Simulation summary

We ran HSE06 (relaxed in HSE06) on F on O's site in amorphous Ga-Zn oxide (Ga:Zn = 5:1) (at an O site originally bonded to Ga at 1.84 Å, Ga at 1.92 Å, Ga at 1.96 Å) (remark: a learned potential made the glass; not checked against measurements; one site in one model) and found that its (-/+) thermodynamic transition level below the conduction band edge is -0.42 eV.
We ran PBE0-D3(BJ) on r2SCAN+rVV10 geometries on the reaction Si-H + HBr → Si-Br + H2 of one molecule with one Si-H bond in hydrogenated amorphous silicon carbon nitride (SiCN:H) with 39 at.% H (model composition Si36N22C28H54) (at one 1.5 Å Si–H bond selected for a low transition-state energy, attacked Si coordinated by 1 H, 1 N and 2 C, leaving H by 1 Si) (remark: barely checked against measurements; the glass is a bond-switching model; probably about 0.2 eV too low, to judge by coupled cluster on molecules; the highest of 2 saddles) and found that its transition state energy E_TS (referenced to the free gas and pristine glass) is 0.30 eV and its activation energy relative to the molecule's lowest-energy state next to the bond is 0.72 eV.
We ran binary-encounter-Bethe (BEB) theory on Hartree-Fock orbitals with an ωB97M-V threshold on gaseous ScCl2(SMe) (name: dichloro(methanethiolato)scandium) (remark: not checked against measurements; Hartree-Fock's electronic state may differ from DFT's) and found that its total electron-impact ionization cross section Q_ion(70 eV) is 15.8 Å², its total electron-impact ionization cross section Q_ion(100 eV) is 15.1 Å², its total electron-impact ionization cross section Q_ion(200 eV) is 11.7 Å², its total electron-impact ionization cross section Q_ion(500 eV) is 6.71 Å² and its total electron-impact ionization cross section Q_ion(1000 eV) is 4.04 Å².
We ran RPBE on r2SCAN geometries on Al-site Ti at the (111) superlattice intrinsic stacking fault in Al3Sc (Pm-3m, #221) (displacement vector 1/3[-1-12]) (remark: not checked against measurements) and found that its E_seg at the site nearest the fault plane, negative for binding is -0.154 eV.
When substitutional Sb on the Se site in freestanding 2H-WSe2 monolayer is calculated with dielectric-dependent range-separated hybrid r2SCAN, the stable charge state at midgap Fermi level is -1 e, the maximum stable charge state is 1 e and the lowest thermodynamically stable charge state is -1 e.
When wurtzite Al0.67Sc0.33N with Zn on 4.17% of the cation sites and Hf on 4.17% of the cation sites (stress-free, one quasi-random Al28Sc16Hf2Zn2N48 cell) is calculated with r2SCAN+rVV10, the open-circuit LA velocity along c, v_L^D is 8.04 km s⁻¹.
When a Ga atom (bonded to 4 O at 1.82 to 1.87 Å) in amorphous InGaZnO4 with a low mass density of 4.75 g cm⁻³ (sample 4, generated by quenching, no defect introduced) is calculated with DFT-r2SCAN (remark: such values missed their lab check; a learned potential made the glass), the ⁷¹Ga quadrupole coupling constant (C_Q) is 10.3 MHz and the electric-field-gradient (EFG) asymmetry η is 0.27.
We ran r2SCAN-D4/SMD//B3LYP-D4 on the aqueous cleavage of the Si-N bond of Si(NH2)3-NHSi(OH)3 (a cluster model of silicon nitride) by water (helped by H3PO4) (3 further explicit waters, etchant at 1 mol/L, associative path) (remark: this method missed its lab check) and found that its relative Gibbs energy of adduct IM7 at 25 °C (separated reactants = 0) is -81.3 kJ mol⁻¹, its Gibbs energy of the eighth transition state relative to the separated reactants (H transfer, 25 °C) is -66.9 kJ/mol, its Gibbs energy of the eighth intermediate relative to the separated reactants (adduct, 25 °C) is -64.2 kJ/mol, its Gibbs energy of the ninth transition state relative to the separated reactants (H transfer, 25 °C) is -54.6 kJ/mol, its Gibbs energy of the ninth intermediate relative to the separated reactants (adduct, 25 °C) is -53.4 kJ/mol and its Gibbs energy of the tenth transition state relative to the separated reactants (Si-N breaks, 25 °C) is -33.1 kJ/mol.
When a Zn atom (neighbours O at 1.97, 2.00, 2.09 and 2.19 Å; H at 1.82 Å; nearest metal In at 3.02 Å; 1.82 Å from the defect) at an O vacancy holding two H (charge 0; as two H on metals; the missing O was bonded to 1 In and 3 Zn; nearest metals Zn at 1.9 Å, Zn at 1.9 Å, In at 2.1 Å, Zn at 2.2 Å and In at 3.6 Å) in amorphous indium gallium zinc oxide with an atomic ratio of In:Ga:Zn = 5:1:6 is calculated with DFT-r2SCAN (remark: such values missed their lab check; a learned potential made the glass), the nuclear quadrupole coupling constant C_Q of ⁶⁷Zn is 23.0 MHz and the electric-field-gradient (EFG) asymmetry η is 0.56.
We ran harmonic transition-state theory on optB88-vdW//rev-vdW-DF2 on the surface reaction cyclo[CH(SiI2)CHCHCHCH]* → (C5H5)* + SiI2* over the Si-terminated (110) plane of Mo3Si (remark: the same calculation in rev-vdW-DF2 missed its lab check on barriers; the barrier may be too low, as DFT didn't follow the whole path; the barrier may be far too high, as the path may not begin at the reactant's lowest pose) and found that its log10 of the forward rate coefficient in s⁻¹ at 200 °C is 3.0, its log10 of the forward rate coefficient in s⁻¹ at 300 °C is 4.9, its log10 of the forward rate coefficient in s⁻¹ at 400 °C is 6.2 and its 300 °C reverse rate constant per site at unit coverages, log10(k/s⁻¹) is 4.9.
When a C atom (in a molecule with no bond to the surface; bonded to 3 H and C) of intact adsorbed BuSH on low-cristobalite SiO2 (101) facet terminated by single silanols at 4.9/nm² (surface coverage 0.61 nm⁻²) is calculated with r2SCAN on r2SCAN+rVV10 geometries, the ground-state Bader charge of C is -0.01 e, the QTAIM charge of C in the presence of the core hole, including the hole's charge is -1.10 e and the core-hole-induced increase in the adsorbate's Bader electron count (overestimates CT) is 0.05.
When a Zr_i center in m-ZrO2 (charge +3, spin 1/2, about C1 symmetry, nucleus: O with 3 Zr at 2.01 to 2.10 Å, 4.0 Å from the atom with the most spin) is calculated with r2SCAN on HSE06 geometries, the ¹⁷O quadrupole coupling constant is -0.94 MHz and the net spin within the atom's Voronoi cell is 0.019 electrons.
When an unsupported (011) nanosheet comprising 8 cationic layers of orthorhombic Pca21-HfO2 (polar axis: c, cell area: 37 Å², adsorbed H2O: 4 per face, H⁺ moved from positive to negative face: 1) is calculated with r2SCAN+rVV10 (remark: not checked against measurements), the E_surf (mean of both faces, relative to the crystal and free H2O at 0 K) is -0.4 J m⁻², the E_rel w.r.t. monoclinic P21/c bulk and H2O(g) at 0 K is -85.0 meV per cation and the relative energy of the parent bulk polymorph, referenced to bulk monoclinic P21/c is 44.8 meV per cation.
We ran PBEsol on r2SCAN+rVV10 geometries on perovskite SrTiO3 with 2 Gd for Sr and 1 Sr vacancy in 4 formula units (lowest arrangement found, stress-free, space group Pm, pseudocubic axes a ≤ b ≤ c) (remark: this method missed its lab check) and found that its a-axis high-frequency permittivity ε_∞ is 5.88, its high-frequency dielectric constant along b is 5.93 and its ε_∞ along c is 6.18.
We ran r2SCAN-D4//ωB97X-D3(BJ) on the gas-phase ion-pair formation e⁻ + MoCl3(OiPr) → MoCl3⁻ + OiPr⁺ (rearranged) + e⁻ (remark: not checked against measurements) and found that its thermochemical threshold at 0 K is 6.87 eV.
We ran r2SCAN + transition-state theory with a kT/h prefactor on an O vacancy near the interface of HfO2/SiO2 on Si0.75Ge0.25(001) strained to Si (0.3 Å into the Si0.75Ge0.25 from interface 1, the upper (001) face of Si0.75Ge0.25 against SiO2, total charge +1, reaction: Si-H-Si → Si-Si + H on a nearby anion) (remark: one path at one site in one model; not checked against measurements) and found that its common logarithm of the forward rate coefficient in s⁻¹, with zero-point correction, at 125 °C is -15.0 and its common logarithm of the forward rate coefficient in s⁻¹, with zero-point correction, at 400 °C is -3.3.
When tetrakis(dimethylamido)zirconium adsorbed on a full inhibitor layer of butanethiol (bound by BuSH → C4H9S* + ½ H2; 5.6 per nm²) on pristine TiN(100) (1.78 nm² slab cell, gas phase at 10 Pa) is calculated with transition-state theory on rev-vdW-DF2//r2SCAN+rVV10 (remark: not checked against measurements; the reference layer relaxed to a lower form; with estimated vibrations), the log₁₀ of the equilibrium fractional surface coverage of the undissociated molecule at 250 °C, reactions excluded is -11.2.
When the dissociation of Al(Me-amd)Cl* into Al(Me-amd)* and Cl* on Al/Ni-terminated NiAl(110) (Me-amd: N,N'-dimethylacetamidinate) is calculated with rev-vdW-DF2 (remark: this method missed its lab check; the top lies below the separated reactants or products), the transition-state energy relative to the adsorbed reactant is 0.49 eV.
When an N atom (bonded to 2 C and Si, and to Al of the surface; one of 2 alike) of intact adsorbed SiH(NMe2)3 on pristine AlN(10-10) (surface coverage 1.08 nm⁻²) is calculated with r2SCAN+rVV10 (remark: at best metastable, as a reacted form is lower), the d_min(N–C) is 1.49 Å, the largest bond length d(N–C) is 1.50 Å, the r(N-Si) is 1.80 Å, the bond length between adsorbate N and surface Al is 2.11 Å and the perpendicular height above the outermost heavy atom of the adsorbate-free substrate is 2.1 Å.
We ran PBE0-D3(BJ) on the gas-phase reaction HfCp2(NEtMe)2 → HfCp2(NEtMe) + NEtMe (remark: not checked against measurements) and found that its DH_298 (bond dissociation enthalpy) is 296.2 kJ mol⁻¹ and its entropy change of the reaction at 298 K and 1 bar is 226 J/(mol K).
We ran ωB97M-V/SMD//B3LYP-D4 on the aqueous cleavage of the Si-O bond of Si(OH)3-OH by NH2OH (by its O) (3 extra explicit H2O, [etchant] = 1 M, associative pathway) (remark: this method missed its lab check) and found that its maximum Gibbs energy rise from the reactants or any minimum to a later transition state at 25 °C is 75.1 kJ mol⁻¹, its log10 of the per-bond transition state theory rate in s⁻¹ at 25 °C in 1 M etchant is -0.4 and its log10 of the bimolecular Eyring rate constant per bond (L mol⁻¹ s⁻¹, 25 °C, dilute limit) is -0.4.
We ran RPBE on rescaled rev-vdW-DF2 geometries on Mo(100) with one Mo atom 3.0 Å below the surface replaced by B (remark: the same calculation in rev-vdW-DF2 missed its lab check on pure metals) and found that its ΔE_sub (B from BH3(g) − 3/2 H2(g), Mo to Mo(s)) is 0.82 eV and its segregation energy ΔE_seg referenced to a like site 4.6 Å beneath the surface (negative values favour this site) is -0.65 eV.
We ran r2SCAN+rVV10 on one NH3 molecule in amorphous phase of Si4O5N2 (guest stationary in the most stable position of one cell, its centre 2.43 Å from the nearest atom of the empty glass, nearest guest–host pair N–Si at 1.84 Å) (remark: a learned potential made the glass; bonds of the glass change) and found that its highest harmonic vibrational wavenumber of the guest in the rigid glass is 3420 1/cm, its harmonic vibrational frequency of the guest's 2nd highest mode with the glass atoms frozen is 3370 1/cm, its 3rd highest harmonic frequency of the guest (host atoms fixed) is 3290 1/cm, its 4th highest harmonic frequency of the guest (host atoms fixed) is 1610 1/cm, its 5th highest harmonic frequency of the guest (host atoms fixed) is 1590 1/cm and its 6th highest harmonic frequency of the guest (host atoms fixed) is 1370 1/cm.
We ran DFT-r2SCAN on a P_i center in CuAu-I ordered InGaAs2 (P-4m2, #115) (ordered alloy, lowest-energy configuration along the migration path) (remark: a rival form or path lies close; not checked against measurements) and found that its algebraically smallest eigenvalue of P_ij, the elastic dipole tensor, in the +1 charge state with E_F at the valence-band edge (positive if the crystal expands) is 4.5 eV, its second-largest principal value of the elastic dipole tensor P_ij at q = +1 with the Fermi level at the valence band edge (positive sign for expansion) is 9.2 eV and its elastic dipole tensor, max. principal value (q = +1, E_F at VBM, > 0 for expansion) is 18.9 eV.